Computed values

r2SCAN predicts that a V_N^{×} center in ZnSi2N2 [Pbca] has a change in net magnetic moment per vacancy of 0.00 μB.
r2SCAN predicts that the (1 0 3) surface plane of VMo2Si6 [Immm] has an E_surf of 2.48 J/m^2.
r²SCAN+rVV10 predicts that K19BaO(CN2)8F3 [Cm] has a density ρ of 2.45 g cm⁻³, an E_hull (compound itself excluded from the hull) of 23 meV/atom and a cohesive energy of the solid of 4.40 eV/atom.
HSE06 predicts that Zn8(NH2)3(OH)2F11 [P1] has a calculated lowest direct bandgap of 4.88 eV, a density ρ of 3.65 g cm⁻³ and an E_hull (compound itself excluded from the hull) of 22 meV/atom.
r²SCAN+rVV10 predicts that Be2SnGeAs4 [P2221] has a formation energy per atom of -0.24 eV/atom.
RPBE gives the (10-10) surface plane of Zr3Ru4Al12 [P6_3/mmc] a nitrogen adsorption energy calculated with the RPBE functional of -2.32 eV.
r2SCAN predicts that BaCaTi2O6 [Pmc2_1] has a magnetization M of 0.00 Bohr magnetons per atom.
r2SCAN gives ThMg2P2 [P-3m1] a volume of 21.4 Å^3/atom.
r2SCAN gives Sr2Hf3N5 [P21/m] a volume of 13.8 Å^3/atom.
r²SCAN+rVV10 predicts that the (1 1 0) surface plane of Li3NbS4 [I4_1/amd] has an ionization potential of 6.13 eV.
r2SCAN predicts that KPd4Se2F4 [P-42m] has a formation energy per atom of -1.26 eV/atom.
r²SCAN+rVV10 predicts that BaLa2CdSe5 [I4/mcm] has a density ρ of 6.01 g cm⁻³, an E_hull (compound itself excluded from the hull) of 46 meV/atom and a cohesive energy of the solid of 4.80 eV/atom.
HSE06 gives MgSc7In23TcS48 [R3] a calculated energy band gap of 2.03 eV.
r2SCAN gives YbCoSi [Pnma] a bulk modulus of 88 GPa.
HSE06 gives Ca3CdO4 [P4/mmm] a calculated lowest direct bandgap of 3.72 eV and a bandgap calculated with spin–orbit coupling (SOC) of 3.25 eV.
r2SCAN gives CuPt2O3 [P2/m] a rigidity modulus of 43 GPa and a Young's modulus of 120 GPa.